Computed values

[r2SCAN] B2 Be1 C2 Gd2 (Cmmm): net magnetic moment μ = 2.04 μB/atom
[r2SCAN+rVV10] I1 N1 U1 (P4/nmm) (remark: the magnetic order is undecided): net magnetic moment μ = 0.67 μB/atom